Simulation summary

PBEsol run on Pb2SbVO6 (space group Pmm2), +1% uniaxial strain along [010] finished: lattice parameter a = 4.039 angstrom, cell length b = 8.061 angstrom, c-axis lattice parameter = 4.074 angstrom, mass per unit volume = 8.552 g/cm^3, mean NN distance = 2.041 angstrom, shortest O–neighbor distance in the first coordination shell = 1.767 angstrom